At the PBEsol level, LiCuGa<sub>2</sub>Se<sub>2</sub>S<sub>2</sub> in #5 shows a volume of 20.4 Å³ per atom.